{"formula": "monoclinic GeSi2N4", "sg": "P21/m", "case": "Ga atom occupying a Si lattice site (site 2 of 2), 1 of 8 replaced", "xc": "PBEsol", "lattice parameter a [Å]": 7.819, "lattice parameter b [Å]": 2.984, "unit-cell parameter c [Å]": 7.851, "avg. dopant–NN distance (4 neighbors) [Å]": 1.869, "atomic volume change ΔΩ/Ω_0 [%]": 2.257}
{"formula": "monoclinic LaYTa2O8", "sg": "P2", "case": "Zr atom occupying a Ta lattice site (site 1 of 2), 1 of 4 replaced", "xc": "PBE", "lattice parameter a [Å]": 5.262, "lattice parameter b [Å]": 5.660, "unit-cell parameter c [Å]": 5.451, "avg. dopant–NN distance (6 neighbors) [Å]": 2.131, "atomic volume change ΔΩ/Ω_0 [%]": 0.702}
{"formula": "trigonal ScInGa2O6", "sg": "P-3m1", "case": "Ge atom occupying a Ga lattice site, 1 of 6 replaced", "xc": "PBEsol", "lattice parameter a [Å]": 3.330, "unit-cell parameter c [Å]": 11.87, "avg. dopant–NN distance (5 neighbors) [Å]": 1.874, "atomic volume change ΔΩ/Ω_0 [%]": 1.008}
{"formula": "Li4Mg2SiSn", "sg": "Cmm2", "case": "Bi substituting for Sn, 1 in 4", "xc": "PBEsol", "lattice parameter a [Å]": 9.164, "lattice parameter b [Å]": 9.155, "unit-cell parameter c [Å]": 6.686, "avg. dopant–NN distance (14 neighbors) [Å]": 3.115, "atomic volume change ΔΩ/Ω_0 [%]": 1.326}
{"formula": "In3GaPSb3", "sg": "Amm2", "xc": "r²SCAN", "lattice parameter a [Å]": 4.435, "lattice parameter b [Å]": 8.903, "unit-cell parameter c [Å]": 12.61, "ρ [g/cc]": 5.406, "⟨d_NN⟩ [Å]": 2.618, "average distance d_avg from Ga to the 4 nearest atoms [Å]": 2.651}
{"formula": "InGa2Al3P6", "sg": "Cm", "xc": "PBEsol", "lattice parameter a [Å]": 14.51, "lattice parameter b [Å]": 3.899, "unit-cell parameter c [Å]": 9.294}
{"formula": "tetragonal Ni2GaAl", "sg": "P4/mmm", "case": "Si atom occupying a Ga lattice site, 12.5% Si substitution", "xc": "PBE", "lattice parameter a [Å]": 4.077, "unit-cell parameter c [Å]": 2.928, "avg. dopant–NN distance (8 neighbors) [Å]": 2.430, "atomic volume change ΔΩ/Ω_0 [%]": -0.673}
{"formula": "tetragonal Sr2ZrTiO6", "sg": "I4/m", "case": "Ba atom occupying a Sr lattice site, 1 of 6 replaced", "xc": "r²SCAN", "lattice parameter a [Å]": 5.682, "unit-cell parameter c [Å]": 8.122, "avg. dopant–NN distance (12 neighbors) [Å]": 2.881, "atomic volume change ΔΩ/Ω_0 [%]": 1.225}
{"formula": "Ge3C", "sg": "P3m1", "xc": "PBEsol", "lattice parameter a [Å]": 3.611, "unit-cell parameter c [Å]": 12.11}
{"formula": "rhombohedral Zr3CN", "sg": "R3c", "case": "S atom occupying a N lattice site, 1 of 6 replaced", "xc": "PBEsol", "lattice parameter a [Å]": 5.708, "unit-cell parameter c [Å]": 15.94, "avg. dopant–NN distance (6 neighbors) [Å]": 2.460, "atomic volume change ΔΩ/Ω_0 [%]": 2.719}
{"formula": "rhombohedral WMoS2Se2", "sg": "R3m", "case": "Br atom occupying a S lattice site (next to 3 W), 1 of 8 replaced", "xc": "r2SCAN+D3(BJ)", "lattice parameter a [Å]": 3.243, "unit-cell parameter c [Å]": 38.24, "avg. dopant–NN distance (3 neighbors) [Å]": 2.635, "atomic volume change ΔΩ/Ω_0 [%]": 0.944}
{"formula": "2H-SnS2", "sg": "P-3m1", "case": "Al substituting for Sn, 1 in 9", "xc": "PBE+D3(BJ)", "lattice parameter a [Å]": 3.661, "unit-cell parameter c [Å]": 5.590, "avg. dopant–NN distance (6 neighbors) [Å]": 2.459, "atomic volume change ΔΩ/Ω_0 [%]": -4.144}
{"formula": "rhombohedral GaAl4PAs4", "sg": "R3m", "case": "Ge atom occupying an As lattice site (site 2 of 4), 1 of 16 replaced", "xc": "PBE", "lattice parameter a [Å]": 4.015, "unit-cell parameter c [Å]": 49.49, "avg. dopant–NN distance (4 neighbors) [Å]": 2.475, "atomic volume change ΔΩ/Ω_0 [%]": 0.189}
{"formula": "Ge2SiC", "sg": "R3m", "case": "Mn substituting for Si, 1 in 7", "xc": "LDA", "lattice parameter a [Å]": 3.436, "unit-cell parameter c [Å]": 18.07, "average distance from the dopant atom to the nearest neighboring atom [Å]": 1.888, "atomic volume change ΔΩ/Ω_0 [%]": -2.966}
{"formula": "orthorhombic Ga2AlAsSb2", "sg": "Imm2", "xc": "PBE", "lattice parameter a [Å]": 4.290, "lattice parameter b [Å]": 4.300, "unit-cell parameter c [Å]": 18.11, "ρ [g/cc]": 4.821, "⟨d_NN⟩ [Å]": 2.603, "shortest interatomic distance d_min [Å]": 2.535}
{"formula": "trigonal InAl2P2As", "sg": "P3m1", "xc": "PBEsol", "lattice parameter a [Å]": 4.013, "unit-cell parameter c [Å]": 9.816, "ρ [g/cc]": 3.707, "⟨d_NN⟩ [Å]": 2.401, "shortest interatomic distance d_min [Å]": 2.353}
{"formula": "orthorhombic MgCdHg3S5", "sg": "Imm2", "xc": "r²SCAN", "lattice parameter a [Å]": 4.160, "lattice parameter b [Å]": 4.160, "unit-cell parameter c [Å]": 29.10}
{"formula": "trigonal HfSSe", "sg": "P3m1", "case": "As atom occupying a Se lattice site (site 4 of 5), 20% As substitution", "xc": "PBE+D3(BJ)", "lattice parameter a [Å]": 3.622, "unit-cell parameter c [Å]": 29.63, "avg. dopant–NN distance (3 neighbors) [Å]": 2.787, "atomic volume change ΔΩ/Ω_0 [%]": -1.802}
{"formula": "trigonal Cu2InGaO4", "sg": "P-3m1", "case": "Pb atom occupying an In lattice site, 1 of 4 replaced", "xc": "PBEsol", "lattice parameter a [Å]": 3.164, "unit-cell parameter c [Å]": 11.62, "avg. dopant–NN distance (6 neighbors) [Å]": 2.277, "atomic volume change ΔΩ/Ω_0 [%]": 2.334}
{"formula": "In2Al4PAs5", "sg": "P3m1", "case": "Be substituting for Al (next to 2 Al, 3 As and 3 P), 1 in 12", "xc": "PBEsol", "lattice parameter a [Å]": 3.783, "unit-cell parameter c [Å]": 18.48, "avg. dopant–NN distance (8 neighbors) [Å]": 2.579, "atomic volume change ΔΩ/Ω_0 [%]": -1.093}
{"formula": "trigonal Te", "sg": "P3121", "case": "substitutional As, 1 of 27 replaced", "xc": "PBEsol", "remark": "doubtful: the k-mesh, or the interpolation on it, may be too coarse", "lattice parameter a [Å]": 4.401, "unit-cell parameter c [Å]": 5.714, "avg. dopant–NN distance (2 neighbors) [Å]": 2.695, "atomic volume change ΔΩ/Ω_0 [%]": -2.191}
{"formula": "rhombohedral TiSiC2", "sg": "R3m", "case": "Hf atom occupying a Ti lattice site, -1% biaxial strain in the (0001) plane (indexed on the ordered cell), 1 in 16", "xc": "PBEsol", "lattice parameter a [Å]": 3.138, "unit-cell parameter c [Å]": 16.14, "avg. dopant–NN distance (4 neighbors) [Å]": 2.107, "atomic volume change ΔΩ/Ω_0 [%]": 0.398}
{"formula": "tetragonal BInP2", "sg": "P-4m2", "xc": "PBE", "lattice parameter a [Å]": 3.593, "unit-cell parameter c [Å]": 5.591}
{"formula": "tetragonal In2BPAs2", "sg": "I-4m2", "case": "Fe atom occupying a B lattice site, 1 of 5 replaced", "xc": "PBE", "lattice parameter a [Å]": 3.969, "unit-cell parameter c [Å]": 17.54, "avg. dopant–NN distance (4 neighbors) [Å]": 2.482, "atomic volume change ΔΩ/Ω_0 [%]": 1.653}
{"formula": "rhombohedral InScO3", "sg": "R3c", "xc": "PBE", "lattice parameter a [Å]": 5.454, "unit-cell parameter c [Å]": 14.60, "ρ [g/cc]": 5.505, "⟨d_NN⟩ [Å]": 2.090, "shortest interatomic distance d_min [Å]": 2.076}
{"formula": "orthorhombic AlRhCo2", "sg": "Pmmm", "case": "Ag atom occupying a Rh lattice site, 25% Ag substitution", "xc": "PBEsol", "lattice parameter a [Å]": 2.641, "unit-cell parameter c [Å]": 5.114, "avg. dopant–NN distance (12 neighbors) [Å]": 2.614, "atomic volume change ΔΩ/Ω_0 [%]": 1.753}
{"formula": "chalcopyrite AgGaSe2", "measured": "a = 5.985, c = 10.9 Å (chalcopyrite, 298 K)", "xc": "PBE", "lattice parameter a [Å]": 6.047, "unit-cell parameter c [Å]": 11.25}
{"formula": "Zr3VN4", "sg": "P4/mmm", "case": "Mo substituting for V, 1 in 4", "xc": "PBE", "lattice parameter a [Å]": 4.525, "unit-cell parameter c [Å]": 4.528, "avg. dopant–NN distance (6 neighbors) [Å]": 2.322, "atomic volume change ΔΩ/Ω_0 [%]": 0.121}
{"formula": "L10 NiFe", "sg": "P4/mmm", "case": "Pt atom occupying a Fe lattice site, 1 of 16 replaced", "xc": "PBEsol", "lattice parameter a [Å]": 2.483, "unit-cell parameter c [Å]": 3.547, "avg. dopant–NN distance (12 neighbors) [Å]": 2.529, "atomic volume change ΔΩ/Ω_0 [%]": 1.561}
{"formula": "cubic Sn4GeC3", "sg": "P-43m", "xc": "PBE", "lattice parameter a [Å]": 5.375, "ρ [g/cc]": 6.239, "⟨d_NN⟩ [Å]": 2.303, "average distance d_avg from Sn to the 4 nearest atoms [Å]": 2.332}
{"formula": "TiSnSSe3", "case": "Cl atom occupying a S lattice site in a sheet, 1 of 6 replaced", "xc": "PBE", "lattice parameter a [Å]": 3.664, "lattice parameter b [Å]": 6.626, "distance between the outermost atomic planes [Å]": 3.162, "avg. dopant–NN distance (2 neighbors) [Å]": 2.656, "change in the in-plane area per atom [%]": 1.567}
{"formula": "Sn4S5Se2Te", "sg": "Cm", "xc": "PBE", "lattice parameter a [Å]": 13.10, "lattice parameter b [Å]": 7.689, "unit-cell parameter c [Å]": 7.640}